In4NP2As in Pm, -2% biaxial strain in the (100) plane; PET-OMat-S (machine-learned potential); energy relative to the unstrained cell 8.292 meV/atom; mean in-plane stress, positive in tension -2.864 GPa
pyrite-type palladium diselenide, -1% uniaxial strain parallel to [010]; LDA+SOC; energy relative to the unstrained cell 0.073 meV/atom; uniaxial stress, positive in tension -0.477 GPa
HfScCu2Si2 in P21/m, -1.2% biaxial strain in the (100) plane; PET-OMAD-S (machine-learned potential); energy relative to the unstrained cell 3.405 meV/atom; mean in-plane stress, positive in tension -3.001 GPa
Ge$_2$N$_2$O in #36, +3.38% [100]/[010] shear strain; MACE-MPA-0+D3(BJ) (machine-learned potential); energy relative to the unstrained cell 1.650 meV/atom; shear stress 1.154 GPa
Ta2CoIrGe2 in Pmc21, -1.2% biaxial strain in the (100) plane; MACE-MPA-0 (machine-learned potential); energy relative to the unstrained cell 4.076 meV/atom; mean in-plane stress, positive in tension -3.770 GPa
In4N3P in Cm, +2.4% biaxial strain in the (001) plane; GFN1-xTB (tight binding); energy relative to the unstrained cell 7.642 meV/atom; mean in-plane stress, positive in tension 2.593 GPa
Fe$_7$Co$_2$ in #164, +1% isotropic strain within the (0001) plane; PET-OMat-S (machine-learned potential); energy relative to the unstrained cell 2.569 meV/atom; mean in-plane stress, positive in tension 3.597 GPa
Ta$_2$Ru in #12, uniaxially strained by +2.4% along [100], zero transverse strain; PET-OMat-S (machine-learned potential); energy relative to the unstrained cell 8.343 meV/atom; uniaxial stress, positive in tension 6.423 GPa
Pb$_3$Sn$_3$S$_4$Se$_2$ in #156, -3% uniaxial strain parallel to [11$\bar{2}$0]; r²SCAN (remark: doubtful: the cells may differ in a second way, such as a distortion that only some of them made, so their differences needn't come from the stated change); energy relative to the unstrained cell 2.681 meV/atom
YBiO4 in I41/amd, -1.6% biaxial strain in the (001) plane; r²SCAN; energy relative to the unstrained cell 5.373 meV/atom; mean in-plane stress, positive in tension -3.266 GPa
TeAs$_2$ in #164, +0.75% uniaxial strain parallel to [1$\bar{1}$00]; r²SCAN+D3(BJ); energy relative to the unstrained cell 0.269 meV/atom; uniaxial stress, positive in tension 0.532 GPa
α-quartz germanium dioxide in #152, +0.75% uniaxial strain parallel to [1$\bar{1}$00]; PBEsol; energy relative to the unstrained cell 0.041 meV/atom; uniaxial stress, positive in tension 0.343 GPa
Pt9AuSn2 in P4/mmm, +3% biaxial strain in the (001) plane; HSE06 (remark: doubtful); energy relative to the unstrained cell 10.72 meV/atom
ThFe$_2$Si$_2$ in #139, uniaxially strained by -3.6% along [100], zero transverse strain; PET-OMat-S (machine-learned potential); energy relative to the unstrained cell 18.07 meV/atom; uniaxial stress, positive in tension -10.38 GPa
MgCd$_4$O$_5$ in #87, -1% uniaxial strain parallel to [100]; MACE-MPA-0 (machine-learned potential); energy relative to the unstrained cell 0.491 meV/atom; uniaxial stress, positive in tension -1.240 GPa
Fe$_2$AlB$_2$ MAB phase, +5.4% [100]/[001] shear strain; r²SCAN (remark: doubtful); energy relative to the unstrained cell 15.15 meV/atom; shear stress 9.915 GPa